Calculations on Al$_3$NiSr$_3$Ge$_2$ (P$\bar{6}$2m) with DFT-r2SCAN yield a density of states within about 0.4 eV of the Fermi level of 0.438 states/eV per atom.
Calculations on neutral antisite Ge on the Al sublattice (Ge$_{\mathrm{Al}}$) in Al$_4$FeY$_2$Ge$_2$ (I4/mmm) (periodic cell with 36 atoms) with DFT-HSE06 yield a density of states within about 0.4 eV of the Fermi level of 0.262 states/eV per atom.
With DFT-PBEsol, we obtain for WZnSe$_4$ (Pnc2) a density of states within about 0.4 eV of the Fermi level of 0.429 states/eV per atom.
Calculations on Al$_2$Pt$_2$Ba (I4/mmm) with WC yield a density of states within about 0.4 eV of the Fermi level of 0.505 states/eV per atom.
With DFT-PBEsol, we obtain for In-site Ag (Ag$_{\mathrm{In}}$) (6-fold site) in In$_5$Sr (F$\bar{4}$3m) (1 in every 20 substituted) (remark: doubtful) a density of states within about 0.4 eV of the Fermi level of 0.498 states/eV per atom.
Calculations on ordered Sn$_{0.8}$Ge$_{0.2}$Se$_2$ (C2/m) with rVV10 yield a density of states within about 0.4 eV of the Fermi level of 0.313 states/eV per atom, a shear modulus (Hill average) of 15.59 GPa, a Young's modulus (Hill average) of 40.79 GPa and a Poisson's ratio (Hill average) of 0.308.
Calculations on a neutral vacancy on the Zn sublattice (V$_{\mathrm{Zn}}$) (11-fold site) in Zn$_6$Au$_4$Sr (P$\bar{6}$m2) (periodic cell with 33 atoms) with TM yield a density of states within about 0.4 eV of the Fermi level of 0.356 states/eV per atom.
Calculations on WTiMo2S8 (Imm2) with r²SCAN+D3(BJ) yield a density of states within about 0.4 eV of the Fermi level of 0.251 states/eV per atom.
With N12, we obtain for Hf substituting for Ti in TiTa2NiSi4 (Pmm2) (1 in 4) a density of states within about 0.4 eV of the Fermi level of 0.575 states/eV per atom.
Calculations on IrZr$_6$TeSe (P$\bar{6}$2c) with DFT-r2SCAN yield a density of states within about 0.4 eV of the Fermi level of 0.624 states/eV per atom and an energy of mixing from Zr6IrTe2 and Zr6IrSe2 in the P-62m structure of 13.12 meV/atom.
Calculations on neutral interstitial Ta (Ta$_{\mathrm{i}}$) in PtTaTe$_5$ (P2$_1$/m) (periodic cell with 28 atoms) with r²SCAN+D3(BJ) yield a density of states within about 0.4 eV of the Fermi level of 0.309 states/eV per atom.
With DFT-HSE06, we obtain for Ga-site Cd (Cd$_{\mathrm{Ga}}$) in ordered In$_{0.5}$Ga$_{0.5}$S (I4/mcm) (1 in every 8 substituted) a density of states within about 0.4 eV of the Fermi level of 0.174 states/eV per atom.
Calculations on a neutral vacancy on the P sublattice (V$_{\mathrm{P}}$) (next to 1 Nb, 4 P and 4 Ta) in NbTaSi$_2$P$_2$ (P4mm) (periodic cell with 24 atoms) with DFT-HSE06 yield a density of states within about 0.4 eV of the Fermi level of 0.194 states/eV per atom.
With rVV10, we obtain for Te-site Se (Se$_{\mathrm{Te}}$) (next to 1 Sn, 1 Ti and 1 Zr) in SnTiZr$_2$Te$_8$ (P2/m) (1 in every 16 substituted) a density of states within about 0.4 eV of the Fermi level of 0.483 states/eV per atom.
With DFT-r2SCAN, we obtain for Zr$_8$N$_2$O$_3$ (C2/m) a density of states within about 0.4 eV of the Fermi level of 0.404 states/eV per atom.
Calculations on Sr4CaB3PN5 (Pm) (far pair) with DFT (LDA) yield a density of states within about 0.4 eV of the Fermi level of 0.081 states/eV per atom.